First-principles data

crystal  space group  system  functional  remark  defect concentration n_d that lowers κ_L by 10% at room temperature [per cm³]  defect concentration n_d that lowers κ_L by 50% at room temperature [per cm³]
3C-SiC  F-43m  C-site Hf, q = +2, off-site relaxation to a geometry resembling Hf_i + neighboring vacancy, w/o free-carrier scattering  r2SCAN + T-matrix and Boltzmann transport  this method missed its lab check on dopants that give free carriers; the defect's scattering is probably a little low; may not be converged in the phonon mesh  8.7e+17  1.8e+19